Calculated properties

compound & symmetry & method & net magnetic moment μ [μB per atom] \\
\hline
cubic TiMoPt4 & F-43m, cubic & DFT (PBEsol) & 0.22 \\
rhombohedral CuSnF6 & R-3, rhombohedral & PBE+U+D3(BJ) & 0.12 \\
La9Mn8Fe2As10 & Immm & DFT (PBE) & 0.96 \\
trigonal Cd2FeClBr5 & P3m1, trigonal & DFT-LDA & 0.44 \\